Computed values

PET-MAD-S 1.6 (machine-learned potential) predicts that As1 Ba1 Li2 P1 in I4mm, tetragonal has a frequency of the lowest Γ-point optical mode (negative values denote imaginary frequencies) of 102.0 cm^-1.
HSE gives SbAlPAs in P-4m2 a frequency of the lowest Γ-point optical mode (negative values denote imaginary frequencies) of -106.0 cm^-1.
WC gives Ti4In3 in P6/mmm a frequency of the lowest Γ-point optical mode (negative values denote imaginary frequencies) of 50.93 cm^-1.
SevenNet-0 (machine-learned potential) predicts that Ag1 Ga5 Ta2 in P4/mmm, tetragonal has a frequency of the lowest Γ-point optical mode (negative values denote imaginary frequencies) of -38.86 cm^-1.
MACE-MPA-0 (machine-learned potential) predicts that Zr2InN in R-3m has a frequency of the lowest Γ-point optical mode (negative values denote imaginary frequencies) of 86.60 cm^-1.
r²SCAN gives Cd3 Hg2 S4 Se1 in R3m, rhombohedral (+3% equibiaxial strain in (0001), other strain components zero) a frequency of the lowest Γ-point optical mode (negative values denote imaginary frequencies) of 21.80 cm^-1.
GGA-PBEsol predicts that C1 Sc2 Sn2 Y2 in I4/mmm, tetragonal has a frequency of the lowest Γ-point optical mode (negative values denote imaginary frequencies) of 87.36 cm^-1.
r²SCAN gives TiTaGaC in P-3m1 a frequency of the lowest Γ-point optical mode (negative values denote imaginary frequencies) of 78.39 cm^-1.
MACE-MPA-0 (machine-learned potential) gives Ru2Cu3 in I4/mmm a frequency of the lowest Γ-point optical mode (negative values denote imaginary frequencies) of 84.96 cm^-1.
GGA-PBEsol predicts that Cd2 Li2 Na2 S1 Se3 in C2, monoclinic has a frequency of the lowest Γ-point optical mode (negative values denote imaginary frequencies) of -32.36 cm^-1.
GFN1-xTB (tight binding) gives W3S5Se in P3m1 (remark: doubtful: it relaxed to a cell whose proportions differ from the given one's by over 8%) a frequency of the lowest Γ-point optical mode (negative values denote imaginary frequencies) of 21.35 cm^-1.
r²SCAN gives BaSnS2 in P21/m a frequency of the lowest Γ-point optical mode (negative values denote imaginary frequencies) of 34.02 cm^-1.
r²SCAN predicts that Cd2 Mg1 Se6 Zn3 in Pmm2, orthorhombic has a frequency of the lowest Γ-point optical mode (negative values denote imaginary frequencies) of 33.98 cm^-1, an average lattice thermal conductivity at 300 K of 5.889 W m-1 K-1 and an average κL at 300 K (isotopically pure) of 6.069 W m-1 K-1.
MACE-MPA-0 (machine-learned potential) predicts that B1 Rh2 Ru1 Sc1 in P4/mmm, tetragonal has a frequency of the lowest Γ-point optical mode (negative values denote imaginary frequencies) of 109.2 cm^-1.
GGA-PBEsol predicts that Li2 Rb2 Se1 Te1 in P4mm, tetragonal has a frequency of the lowest Γ-point optical mode (negative values denote imaginary frequencies) of 61.69 cm^-1, an average high-frequency dielectric constant of 4.442, a directionally averaged long-wavelength refractive index of 2.108 and a birefringence n∥ − n⊥ relative to the optic axis of -0.077.
PET-OMAD-S (machine-learned potential) gives C3 Nb2 Zr2 in R3m, rhombohedral a frequency of the lowest Γ-point optical mode (negative values denote imaginary frequencies) of 89.42 cm^-1.
rVV10 predicts that Nb2 S8 Sn1 Ti1 in P-1, triclinic (+3% [001] uniaxial strain) has a frequency of the lowest Γ-point optical mode (negative values denote imaginary frequencies) of -103.6 cm^-1.
HSE06+D3(BJ) predicts that 1T-palladium diselenide has a frequency of the lowest Γ-point optical mode (negative values denote imaginary frequencies) of 132.3 cm^-1.
optPBE-vdW predicts that vulcanite CuTe in Pmmn (+4.5% biaxial strain in the (001) plane) has a frequency of the lowest Γ-point optical mode (negative values denote imaginary frequencies) of 64.81 cm^-1.
PET-OMat-S (machine-learned potential) predicts that C15 Cr₂Zr in Fd-3m, cubic has a frequency of the lowest Γ-point optical mode (negative values denote imaginary frequencies) of 181.5 cm^-1.
GGA-PBEsol predicts that FeB (iron monoboride) in Cmcm, orthorhombic ([100]–[001] shear strain: +4.5%) has a frequency of the lowest Γ-point optical mode (negative values denote imaginary frequencies) of 226.2 cm^-1.
HSE gives alpha-lithium boron nitride (under 15 GPa) a frequency of the lowest Γ-point optical mode (negative values denote imaginary frequencies) of 119.8 cm^-1.
r²SCAN predicts that Cu1 Pd2 Sc1 in P4/mmm, tetragonal has a frequency of the lowest Γ-point optical mode (negative values denote imaginary frequencies) of 138.2 cm^-1, a phonon-limited basal-plane resistivity at 300 K of 19.53 μΩ-cm, a phonon-limited resistivity along the c axis at 300 K of 13.57 μΩ-cm, an electron-phonon coupling constant λ of 0.119 and a mean free path of electrons at 300 K of 41.28 nm.
PET-OMat-S (machine-learned potential) gives Ge2 Ni1 Y1 Zn1 in I-4m2, tetragonal a frequency of the lowest Γ-point optical mode (negative values denote imaginary frequencies) of 57.16 cm^-1.